With rev-vdW-DF2, we obtain for the α-Al$_2$O$_3$(0001)-supported Nb_5 cluster (bare support) (lowest-energy isomer identified, without surface reaction) (remark: the same calculation in r2SCAN+rVV10 missed its lab check; the program warned about an electronic state) an E$_{bind}$ per atom, free-atom reference (positive = stable) of 5.42 eV. With r²SCAN with HSE06 band edges, we obtain for interstitial N in ZrSiO4 (I41/amd) (remark: a lower state may be missing) a ZPL position for electron capture by a center of charge 0 of 3.51 eV, a d$_{FC}$ (electron capture, initial charge state 0) of 1.63 eV, an average phonon energy ⟨ħω⟩ for electron trapping at a defect of charge 0 of 74 meV, a lower-bound Huang-Rhys factor for capture of an electron by the defect with charge 0 of 21.9, a classical NMP barrier (e⁻ capture, initial charge state 0) of 0.54 eV and an emission linewidth at 300 K for electron capture by the 0 charge state of 0.87 eV. Calculations on the P$_\text{Si}$–B$_\text{Si}$ complex in quartz (SiO$_2$) (P3$_2$21) (spin-polarized, total moment 1 μB at charge state +1 and 0 μB at charge state 0, not the lowest-energy structure but a metastable one at charge state 0) with DD-r²SCAN (remark: such values missed their lab check) yield an emission linewidth at 0 K for electron capture by the +1 charge state of 0.67 eV. Calculations on atomic H on Ni$_2$Si(100) (δ phase, axes b < a < c, Ni-terminated) precovered with 5.7 I per square nanometre (in-plane cell area 1.05 nm²) with rev-vdW-DF2 yield a shortest H-Ni distance (adsorbate H, surface Ni) of 1.61 Å. With HSE06, we obtain for As-on-In defect near the interface of HfO$_2$ on an In-terminated InAs(001) substrate (cation-terminated InAs(001)/HfO$_2$, lower face, interface 2, 0.9 Å inside the InAs, 2 As + 2 O site coordination) (remark: one site in one model; one charge is only metastable; this method missed its lab check; includes rebonding) a ΔQ between the relaxed geometries of charge states +2 and 0 of 15.7 amu^½ Å. With r2SCAN, we obtain for CoAl (Pm$\bar{3}$m) ((110)[1$\bar{1}$1] shear loading, all other σ$_{ij}$ = 0) (remark: run without spin, though a magnetic state lies lower at the highest stress) a minimum eigenvalue of the acoustic tensor at 21% shear strain of 17.4 GPa. With r2SCAN, we obtain for Li on Zn's site next to a vacancy of Zn in zinc-blende ZnSe (F-43m) (charge -1, atom: Li with 4 Se at 2.44 to 3.13 Å, part of the defect) a ground-state Bader charge of Li of 0.86 e. With harmonic transition-state theory on RPBE//rev-vdW-DF2, we obtain for the reaction Mo(NH3)Cp2* → MoCp2* + NH3* on Mo/N-terminated β-Mo2N(001) (remark: an adsorbate's ring lies on the surface, and has nearly left its metal; the program warned about an electronic state; the barrier may be far too high, as the path may not begin at the reactant's lowest pose) a log10 of the reverse rate coefficient in s⁻¹ per surface site at 300 °C, for unit coverages of the reacting species of -0.2. With r2SCAN, we obtain for the Si$_\text{N}$–B$_\text{Si}$ complex in β-Si$_3$N$_4$ (3-coordinate N site, mean N–Si bond length 1.73 Å, spin-only moments 0 μB (charge +2) and 1 μB (charge +1)) (remark: such barriers missed their lab check, and real ones can be far lower) an electron capture barrier from Marcus theory (initial charge state +2) of 1.53 eV, a classical hole capture barrier at charge +1 from the configuration coordinate diagram of 0.02 eV and a Marcus activation energy for hole capture by the defect in charge state +1 of 0.04 eV. Calculations on (100) cleavage of InP (F$\bar{4}$3m) (stepped fracture surface, lateral cell size 5.91 Å by 5.91 Å) with r2SCAN (remark: not checked against measurements; the clean faces are a reconstruction, which may need heat to form; may depend on the slab's thickness) yield an ideal work of separation to form two relaxed surfaces in the most favorable configuration found with r2SCAN of 1.924 J m-2. Calculations on vanadium on the silicon site adjacent to phosphorus on the silicon site in 4H-SiC (P6$_3$mc) (4H polytype, charge 0, spin 1, on the quasi-cubic site of Si and the quasi-cubic site of Si, about C1 symmetry, nucleus: Si with 4 C at 1.83 to 1.93 Å, 3.08 Å from the atom with the most spin) with DD-PBE0 on HSE06 geometries (remark: the isotropic part lacks core polarization) yield an A$_{iso}$(²⁹Si) of -18.8 MHz and a ²⁹Si anisotropic HFCC A$_{aniso}$ (A∥ = A$_{iso}$ + 2A_aniso) of -0.76 MHz. Calculations on a Cl atom (bonded to 3 Cu of the surface; one of 2 alike) of the adsorbed product of the step MoCl4* → MoCl3* + Cl* (earlier: MoCl5 dissociates at its bond to Cl) on bare Cu(111) (coverage 1.14 per nm²) with PBEsol ΔSCF on r²SCAN+rVV10 geometries (remark: its lab check passed, but had no case like this; the product may have lower forms) yield a Cl 2p3/2 BE (vs. E$_F$, one-point calibration to experiment) of 198.37 eV. With r²SCAN ΔSCF on r²SCAN+rVV10 geometries, we obtain for a C atom (bonded to H and 2 N) of intact adsorbed imidazole on hydroxylated monoclinic ZrO2(-111), with 4.5 bridging OH per nm² (coverage 0.75 per nm²) (remark: its lab check passed, but had no case like this) a C 1s binding energy (referenced to the vacuum level of the adsorbate-free surface, calibrated to one measured line) of 291.54 eV. With PBE0-D3(BJ)/SMD//B3LYP-D4, we obtain for aqueous Si-C hydrolysis of low-k OSG (cluster model SiF$_3$-CH$_3$) (cluster-continuum, 1 added explicit waters, pure H2O, addition–elimination via an adduct) (remark: this method missed its lab check; a structure keeps a stray imaginary mode) a free energy of the Si–O bond-forming transition state TS1 relative to the isolated reactants at 25 °C of 36.6 kJ/mol. Calculations on V_Al near the Si$_3$N$_4$/Al$_{0.25}$Ga$_{0.75}$N interface on the polar faces of Al$_{0.25}$Ga$_{0.75}$N (IF 1, metal-face (0001) Al$_{0.25}$Ga$_{0.75}$N against Si$_3$N$_4$, depth 3.2 Å in Al$_{0.25}$Ga$_{0.75}$N, NN: 4 N) with HSE06 (remark: one site in one model; the defect moves or rebonds away from this site; a broken-symmetry spin state; this method missed its lab check) yield a U_eff (q = 0) of 0.52 eV. Calculations on an O atom (neighbours Ga at 1.81 Å (which has 4 O), In at 2.07 Å (6 O), In at 2.17 Å (5 O)) in non-crystalline In-Ga oxide of metal composition In:Ga = 1:1 (pristine structure from quench run 5, 1 eV line broadening, absolute energy scale set by the measured peak of ZnO) with r²SCAN with a full core hole (remark: such values missed their lab check; a learned potential made the glass) yield a leading-edge position of the O K-edge XAS at σ$_{abs}$ = 0.25 Mb of 531.94 eV, a center of mass of the O K-edge XAS spectrum between 528 and 548 eV of 538.60 eV, a photon energy of the 1st of 4 absorption maxima at the oxygen K edge of 533.3 eV, a position of the 2nd of 4 oxygen K-edge absorption peaks of 535.0 eV, an energy position of peak 3 of 4 in the O K-edge absorption spectrum of 538.9 eV and an O K-edge XAS peak position (4th of 4 peaks) of 541.7 eV.